1. Sn2GeSiO8 (C2/m): DFT-LDA mean distance from Sn to its 6 nearest neighbours 2.020 Å
2. SnGe2SiO8 (Pmmm): DFT (PBE) mean distance from Sn to its 6 nearest neighbours 2.010 Å